We ran r2SCAN ΔSCF on r2SCAN+rVV10 geometries on a C atom (in C5H7HfO2; bonded to H, 2 C and Hf; one of 5 alike) of the adsorbed product of the step O-Hf(C5H5)(NMe2)(OH)* + H2O → O-Hf(C5H5)(OH)2* + HNMe2 (earlier: HfCp(NMe2)3 binds at O-H and loses NMe2 as HNMe2, then H2O replaces the grafted group's NMe2 with OH, releasing HNMe2) on low-cristobalite SiO₂ (101) facet terminated by single silanols at 4.9/nm² (surface coverage 0.61 nm⁻²) (remark: not checked against measurements; the product may have lower forms) and found that its core-level C 1s binding-energy shift (relative to C bonded to H, 2 C and Hf in gaseous HfCp(NMe2)3) is 0.61 eV, its initial-state part of the C 1s shift (relative to C bonded to H, 2 C and Hf in gaseous HfCp(NMe2)3) is 0.94 eV and its final-state (screening) part of the C 1s shift (relative to C bonded to H, 2 C and Hf in gaseous HfCp(NMe2)3) is -0.33 eV.